Simulation summary

Compound & Symmetry & Case & Functional & Remark & Result \\
\hline
AuAgZn2 & Fm-3m & (110) surface, 8.8 Å film & r2SCAN+rVV10 & doubtful: it includes the strain energy of another functional's geometry & surface energy γ 1.13 J/m^2 \\
(11-20)-oriented Al1 In4 P3 Sb2 surface & R3m, rhombohedral & 4.3 Å film & r²SCAN & - & theoretical bandgap energy 1.86 eV \\